amorphous In-Ga-Zn oxide (In:Ga:Zn = 2:2:1), Zn atom (bonded to 4 O; 3.29 Å from the defect) at interstitial H (charge -1; as H on metal; nearest metals Ga at 1.6 Å, In at 2.5 Å, Zn at 3.3 Å, Zn at 3.3 Å and In at 3.3 Å) | LAK on r2SCAN geometries (remark: such values missed their lab check; a learned potential made the glass; usually not the lowest form at this charge) | quadrupole coupling C_Q of ⁶⁷Zn: 28.6 MHz
TiN(100) (clean surface), reaction [C6H5S]* + Ru(tmm)(CO)3 → [C6H5S]Ru(tmm)(CO)2* + CO (Ru(tmm)(CO)3 = tricarbonyl(trimethylenemethane)ruthenium) at a full inhibitor layer of benzenethiol (bound by PhSH → C6H5S* + ½ H2; 2.8 per nm²), 1.78 nm² slab cell, gas phase at 10 Pa | transition-state theory on optB88-vdW//r2SCAN+rVV10 (remark: not checked against measurements; a higher saddle may lie on the way; a spectator ligand has slipped on or left its metal; an unconfirmed saddle; its electronic state is in doubt; with estimated vibrations) | Arrhenius activation energy of the reaction from the adsorbed state (250 °C): 1.37 eV | log10 of the rate constant of the reaction from the adsorbed state in s⁻¹ (250 °C): -1.9
F_O in amorphous In-Ga-Zn-O (In:Ga:Zn = 5:1:6), O site initially coordinated by four Zn (1.91, 1.93, 1.94, 1.98 Å), Fermi level at the CBM, chemical potentials from ½F2 and ½O2 | HISS (remark: a learned potential made the glass; not checked against measurements; one site in one model) | formation energy (charge +1): -0.60 eV | formation energy (charge -1): -0.06 eV
H-elimination step cyclo[C(CHCH)CHCHCHCHCH]* → cyclo[C(CHC)CHCHCHCHCH]* + H* on an Ru(10-11) slab | harmonic transition-state theory on RPBE//rev-vdW-DF2 | log10 of the forward rate constant in s⁻¹ (200 °C): 9.2 | log10 of the forward rate constant in s⁻¹ (300 °C): 9.9 | log10 of the forward rate constant in s⁻¹ (400 °C): 10.4 | log10 of the backward rate constant in s⁻¹ (300 °C, per site at unit coverages): 6.2
hydroxylated (0001) surface of wurtzite ZnO with 5.6 bridging OH groups per nm², N atom (bonded to 2 H and C, and to Zn of the surface; donating 2 H bonds to O) of intact adsorbed aniline, coverage = 0.92/nm2 | HSE06 ΔSCF on r2SCAN+rVV10 geometries (remark: not checked against measurements; the slab has an unscreened polarization field; a bond of the surface opens) | core-level N 1s binding-energy shift (relative to N bonded to 2 H and C in gaseous aniline): -2.12 eV
w-Al0.67Sc0.33N with 6.25% O on the anion sublattice and 2.08% compensating vacancies on the cation sublattice, zero external stress, random alloy modelled by one Al31Sc16N45O3 SQS | r2SCAN+rVV10 | mean Bader charge of Al: 2.50 e | mean Bader charge of Sc: 1.89 e | mean Bader charge of N: -2.29 e | mean Bader charge of O: -1.58 e
gas-phase dissociative ionization e⁻ + AlMe(SMe) → AlMe⁺ + SMe + 2 e⁻ | PBE0-D3(BJ)//ωB97X-D3(BJ) (remark: not checked against measurements) | thermochemical threshold energy at 0 K: 10.09 eV
a free-standing (101) film of 6 cation layers cut from rutile (P42/mnm) TiO2, 2×1 cell, with 2 HCl taken up on each face per 50 Å² cell | r2SCAN+rVV10 (remark: not checked against measurements) | spacing between cation layers 1 and 2 (counted from the surface, mean of both faces): 2.442 Å | spacing between cation layers 2 and 3 (counted from the surface, mean of both faces): 2.526 Å | spacing between cation layers 3 and 4 (counted from the surface, mean of both faces): 2.445 Å
amorphous In-Ga-Zn-O (In:Ga:Zn = 1:3:6), O atom (bonded to 1 In, 2 Ga and 1 Zn at 1.84 to 2.36 Å), quenched structure 2, no defects | r2SCAN with semicore states (remark: such values missed their lab check; a learned potential made the glass) | quadrupole coupling C_Q of ¹⁷O: 3.38 MHz
Ru/Si-terminated CsCl-structured RuSi(110) with adsorbed cyclo[C(CH2CH3)CH2CH2CH2CH] | rev-vdW-DF2 | shortest bond from adsorbate C to surface Ru: 2.36 Å | longest C-C bond length within the adsorbate: 1.53 Å
HN(CH3)2 adsorbed on Si-terminated TaSi2(10-12) | detailed balance with unit sticking on RPBE//rev-vdW-DF2 (remark: the same calculation in rev-vdW-DF2 missed its lab check on binding energies) | log10 of the desorption rate constant in s⁻¹ (200 °C): 12.6 | log10 of the desorption rate constant in s⁻¹ (300 °C): 13.2 | log10 of the desorption rate constant in s⁻¹ (400 °C): 13.7
gaseous Pt(CO)3⁺, doublet, cation of: tricarbonylplatinum | ωB97X-D3(BJ) | Hirshfeld charge on the Pt atom: 0.40 e | Hirshfeld charge on each carbonyl ligand: 0.20 e | Hirshfeld spin population on the Pt atom: 0.71 | Hirshfeld spin population on each carbonyl ligand: 0.09
binding of Cl⁻ to [InCl(H2O)5]²⁺ in aqueous solution to form [InCl2(H2O)4]⁺ and H2O | PBE0-D3(BJ)/SMD//B3LYP-D4 with 12 explicit outer waters (remark: the same calculation in ωB97M-V/SMD missed its lab check; the method's mean absolute error on like measurements is 2.2 log units) | log10 of the binding constant at 25 °C: 5.4
Ta(CH3)(NH3)Cl2* → Ta(CH3)(NH2)Cl2* + H* on the N-terminated ε-TaN(10-11) surface | optB88-vdW//rev-vdW-DF2 (remark: this method puts whole depositions too far uphill) | reaction energy (each species adsorbed separately): -1.46 eV
the reaction MoO2F2(g) + 3/2 HCHO(g) → Mo(s) + 3/2 CO2(g) + 1/2 H2O(g) + 2 HF(g) | optB88-vdW//rev-vdW-DF2 (remark: this method missed its lab check, putting depositions too far uphill) | electronic reaction energy: 0.20 eV | reaction free energy with each gas at 1 bar (200 °C): -0.50 eV | reaction free energy with each gas at 1 bar (300 °C): -0.66 eV | reaction free energy with each gas at 1 bar (400 °C): -0.82 eV
MgF2(110), reaction Mg(CH3)* + F* → Mg vacancy + MgF(CH3)(g) at a top Mg atom (originally bonded to 5 F), 1.58 nm² cell | RPBE//r2SCAN+rVV10 (remark: not checked against measurements; a state may be metastable) | desorption energy of the etch product: 2.72 eV